## a-InGaZnO (In:Ga:Zn = 4:2:3), O atom (bonded to 1 In and 2 Zn; 3.91 Å from the defect) at an O vacancy holding one H (charge +1; as H on metal; the missing O was bonded to 2 In and 2 Zn; nearest metals In at 2.0 Å, Zn at 2.2 Å, In at 2.3 Å, Zn at 2.6 Å and In at 3.4 Å)
HSE06 on r2SCAN geometries results
remark: such values missed their lab check; a learned potential made the glass
nuclear quadrupole coupling constant C_Q of ¹⁷O: 5.16 MHz